DFT results

| Crystal | Space group | Theory | Ratio of POP to total scattering rate for electrons in the pristine crystal at T = 300 K [%] | AMSET n-type PF_best/PF_worst at 300 K and the optimal doping for the best axis | Peak n-type thermoelectric power factor S²σ at 300 K along the most favorable axis, from AMSET [μW/(cm K²)] | Electrical conductivity at an electron concentration of 10¹⁹ cm⁻³ and 300 K (AMSET) [S/cm] | AMSET carrier mobility at an n-type doping level of 10¹⁹ cm⁻³ and T = 300 K [cm² V⁻¹ s⁻¹] |
|---|---|---|---|---|---|---|---|
| Ta2Se9 | P-1 | AMSET without the carriers' screening of phonons (r2SCAN's bands fitted to HSE06's, with spin-orbit coupling) | 89 | 21.2 | 20.1 | 17 | 10 |
| LaSb3S6 | P2_1/m, no. 11 | AMSET without the carriers' screening of phonons (r2SCAN's bands fitted to HSE06's, with spin-orbit coupling) | 97 | 11.8 | 5.4 | 32 | 20 |
| chalcopyrite CdSiAs2 | - | AMSET without the carriers' screening of phonons (r2SCAN's bands fitted to HSE06's, with spin-orbit coupling) | 95 | 1.1 | 8.4 | 1286 | 803 |
| ScBiTeO6 | P-31c, no. 163 | AMSET without the carriers' screening of phonons (r2SCAN's bands fitted to HSE06's, with spin-orbit coupling) | 99 | 1.1 | 1.4 | 39 | 24 |
| wurtzite CdSe | - | AMSET without the carriers' screening of phonons (r2SCAN's bands fitted to HSE06's, with spin-orbit coupling) | 97 | 1.1 | 2.7 | 359 | 224 |
| Cd3Se2S | Cc, no. 9 | AMSET without the carriers' screening of phonons (r2SCAN's bands fitted to HSE06's, with spin-orbit coupling) | 94 | 1.0 | 2.5 | 299 | 187 |
| chalcopyrite NaPN2 | I-42d, no. 122 | AMSET without the carriers' screening of phonons (r2SCAN's bands fitted to HSE06's, with spin-orbit coupling) | 79 | 1.8 | 2.5 | 31 | 20 |